DFT results

With PBEsol at r²SCAN's lattice, we obtain for F on O's site next to interstitial H in wurtzite BeO (P63mc) (charge 0, Cs symmetry, local vibrational mode: the highest of 3, an asymmetric Be-H-Be stretch) (remark: rough, as the stretch pulls hard on its neighbours) a harmonic wavenumber of 2398 cm-1. Calculations on a gain peak (mostly the symmetric C-H stretch of CH3 bonded to C) in the infrared difference spectrum (after less before, reacting groups only, field normal to the surface, 20 cm-1 line width) of the step Ru(EtCp)2 → C14H17Ru* + H* (Ru(EtCp)2 dissociates at a C-H bond of an ethyl's CH3) on Ir(111)-(2×2)-O (fcc hollow, 1/4 ML) (cell covering 1.0 square nanometres) with r²SCAN+rVV10 (remark: such values missed their lab check in r2SCAN+rVV10; the product may have lower forms) yield a harmonic wavenumber of 3012 cm-1. Calculations on a complex of Cl substituting for Se and N substituting for Se in zinc-blende ZnSe (F-43m) (charge 0, Cs symmetry, local vibrational mode: the 3rd highest of 4, mainly a stretch of Zn-N) with DFT (r2SCAN) yield a harmonic wavenumber of 513 cm-1, a harmonic wavenumber (64-site cell, one k-point) of 517 cm-1 and a harmonic wavenumber (¹⁵N in place of ¹⁴N at the defect's N) of 498 cm-1. With r²SCAN+rVV10, we obtain for a gain peak (mostly the B-O stretch of O bonded to B and Si) in the infrared difference spectrum (after less before, reacting groups only, field normal to the surface, 20 cm-1 line width) of the step B-O-H* + HfCl4 → B-O-HfCl3* + HCl (earlier: BCl3 binds at O-H and loses Cl as HCl, then H2O replaces the grafted group's Cl with OH, releasing HCl (twice)) on hydroxylated (101) face of α-cristobalite SiO2 with 4.9 OH nm⁻² present as single silanols (cell covering 1.6 square nanometres) (remark: such values missed their lab check in r2SCAN+rVV10; the product may have lower forms) a harmonic wavenumber of 1466 cm-1. Calculations on the band of the torsion of CH3 bonded to three Ru (one mode per cell) at the reacting site before the step Me* → CH2* + H* (earlier: Me is adsorbed alone) on bare Ru(0001) (1.0 nm² cell) with rev-vdW-DF2 (remark: such values missed their lab check in r2SCAN+rVV10) yield a harmonic wavenumber of 469 cm-1. Calculations on C on Al's site next to La on Al's site in α-Al2O3 (R-3c) (charge +2, C1 symmetry, local vibrational mode: the highest of 3) with RPBE at r²SCAN's lattice (remark: its lab check passed, but had no case like this) yield a harmonic wavenumber of 1416 cm-1. Calculations on a complex of Mg substituting for Si and P substituting for Si in 4H-SiC (4H polytype, charge -1, C1 symmetry, local vibrational mode: the highest of 2, mostly of atoms other than the defect's P) with HSE06 at r²SCAN's lattice (remark: may lie within the host's longitudinal optical band) yield a harmonic wavenumber of 979 cm-1. Calculations on the band of the N-H stretch of hydrogen-bonded NH bonded to three Al (one mode per cell) at the reacting site after the step O-H* + HfCl4 → O-HfCl3* + HCl on AlN(10-10) fully covered with Al–OH and N–H groups (one adsorbate per top-layer Al or N) (cell covering 0.9 square nanometres) with rev-vdW-DF2 (remark: the product may have lower forms) yield a harmonic wavenumber of 3164 cm-1. Calculations on a complex of Mg substituting for Ga and N substituting for As in zinc-blende GaAs (F-43m) (charge -1, C3v symmetry, local vibrational mode: the highest of 3, 2-fold degenerate) with HSE06 at r²SCAN's lattice yield a harmonic wavenumber (64-site cell, one k-point) of 497 cm-1. Calculations on a complex of La substituting for Zr and an interstitial H atom in ordered Hf0.5Zr0.5O2 (Pc) (polar orthorhombic phase, Hf and Zr in alternate (001) planes, charge 0, C1 symmetry, local vibrational mode: the 2nd highest of 2, a bend or wag of H across its bond to O) with PBEsol at r²SCAN's lattice yield a harmonic wavenumber of 907 cm-1. With r²SCAN+rVV10, we obtain for the band of the Zn-S stretch of SH bonded to Hf and Zn (mixed with the antisymmetric Hf-Cl stretch of Cl bonded to Hf; 2 modes per cell) at the reacting site after the step S-H* + HfCl4 → S-HfCl3* + HCl on zinc-blende ZnS(110), with one H2S for each top Zn, a third of them split into SH and H (1.2 nm² cell) (remark: the product may have lower forms) a harmonic wavenumber (intensity-weighted mean) of 315 cm-1 and a harmonic wavenumber with D in place of H of 310 cm-1. With DFT (r2SCAN), we obtain for a complex of N substituting for O and N substituting for O in tetragonal GeO2 (charge -1, C1 symmetry, local vibrational mode: the 2nd highest of 2, mainly a stretch of Ge-N) (remark: its lab check passed, but had no case like this; may lie within the host's longitudinal optical band) a harmonic wavenumber of 896 cm-1, a harmonic wavenumber (¹⁵N in place of ¹⁴N at both of the defect's N) of 876 cm-1 and a harmonic wavenumber (¹⁸O in place of ¹⁶O at a nearby O) of 888 cm-1. With PBEsol at r²SCAN's lattice, we obtain for a complex of Si substituting for Hf and an interstitial Cu atom in monoclinic HfO2 (charge 0, C1 symmetry, local vibrational mode: the highest of 2) (remark: its lab check passed, but had no case like this) a harmonic wavenumber of 908 cm-1. Calculations on the band of the O-H stretch of weakly hydrogen-bonded OH bonded to Si (2 modes per cell) at the reacting site after the step O-H* + HfCl4 → O-HfCl3* + HCl on Si0.5Ge0.5(100), with OH on each dimer's Si and H on its Ge, on alternate sides of the row (1.2 nm² cell) with r²SCAN+rVV10 (remark: one random arrangement of the alloy; the product may have lower forms) yield a harmonic wavenumber (intensity-weighted mean) of 3762 cm-1 and a harmonic wavenumber with D in place of H of 2740 cm-1. Calculations on the band of the antisymmetric deformation of CH3 bonded to Zn (2 modes per cell) at the reacting site after the step Zn(CH3)2(g) + H* → ZnCH3* + CH4(g) (at a surface P atom; with one H on each dimer) on In0.5Ga0.5P(001)(2×2)-H (cell covering 1.3 square nanometres) with rev-vdW-DF2 (remark: the product may have lower forms) yield a harmonic wavenumber (intensity-weighted mean) of 1397 cm-1. With rev-vdW-DF2, we obtain for the band of the bend of OH bonded to two La and Mo (mixed with the Mo-O stretch of O bonded to La and Mo; the higher in wavenumber of 2 such; one mode per cell) at the reacting site after the step O-H* + MoO2Cl2 → O-MoO2Cl* + HCl on hydroxylated hexagonal La2O3(0001) surface with 10.0 OH/nm² (cell covering 1.2 square nanometres) (remark: such values missed their lab check in r2SCAN+rVV10; one of several forms of this termination; the product may have lower forms) a harmonic wavenumber of 847 cm-1. With DFT (r2SCAN), we obtain for a complex of N substituting for O and S substituting for O in wurtzite ZnO (charge -1, C1 symmetry, local vibrational mode: the 4th highest of 4, mostly of atoms other than the defect's N, in a phonon gap) (remark: its lab check passed, but had no case like this) a harmonic wavenumber of 283 cm-1. With rev-vdW-DF2, we obtain for the band of the Ga-O stretch of OH bonded to Ga (the higher in wavenumber of 2 such; one mode per cell) at the reacting site before the step O-H* + WF6 → O-WF5* + HF on a-InGaZnO4 (6.9 OH/nm²) (cell covering 1.2 square nanometres) (remark: such values missed their lab check in r2SCAN+rVV10; one small patch, and a learned potential made the glass) a harmonic wavenumber of 641 cm-1. Calculations on the band of the Si-C stretch of CH bonded to two C and Si (mixed with the motion of the slab's own bonds; one mode per cell) at the reacting site after the step Si-H* + CoCp2 → Si-C5H5* + CoH(C5H5) on H-saturated Si(100)-2×1 (two H per dimer, one on each Si) (cell covering 1.2 square nanometres) with rev-vdW-DF2 (remark: the product may have lower forms; less sure, as it couples to atoms that were held) yield a harmonic wavenumber of 441 cm-1. With DFT (r2SCAN), we obtain for a complex of Al substituting for Ga and an interstitial Be atom in wurtzite GaN (P63mc) (charge +2, Cs symmetry, local vibrational mode: the highest of 10 found about its light atoms) (remark: further local modes may be missing) a harmonic wavenumber of 858 cm-1 and a harmonic wavenumber (¹⁵N in place of ¹⁴N at an N 1.67 Å from the defect's Be) of 854 cm-1. Calculations on the band of the Ru-C stretch of CH bonded to two C and Ru (2 modes per cell) at the reacting site after the step N-H* + RuCp2 → N-Ru(C5H5)* + CpH on β-Si3N4(0001) with 6.0 NH2 and 6.0 NH per nm² (1.5 nm² cell) with rev-vdW-DF2 (remark: such values missed their lab check in r2SCAN+rVV10; the product may have lower forms; less sure, as it couples to atoms that were held) yield a harmonic wavenumber (intensity-weighted mean) of 440 cm-1. Calculations on a complex of a substitutional Al impurity and a substitutional N impurity in diamond-cubic Ge (Fd-3m) (at the measured lattice, charge -2, Cs symmetry, local vibrational mode: the 3rd highest of 5) with RPBE (remark: the cell may be too small) yield a harmonic wavenumber (64-site cell, one k-point) of 334 cm-1. Calculations on an interstitial H atom in cubic CaF2 (Fm-3m) (charge -1, Oh symmetry, local vibrational mode: the only one, 3-fold degenerate) with DFT (r2SCAN) yield a harmonic wavenumber of 959 cm-1, a harmonic wavenumber (from the fewer displacements used to compare functionals) of 967 cm-1 and a harmonic wavenumber (D in place of the defect's H) of 697 cm-1. Calculations on a complex of Li substituting for Mg and an interstitial H atom in cubic MgO (Fm-3m) (charge 0, Cs symmetry, local vibrational mode: the 2nd highest of 2, a bend or wag of H across its bond to O) with DFT (r2SCAN) yield a harmonic wavenumber of 1220 cm-1, a harmonic wavenumber (D in place of the defect's H) of 909 cm-1 and a harmonic wavenumber (⁶Li in place of ⁷Li at the defect's Li) of 1225 cm-1.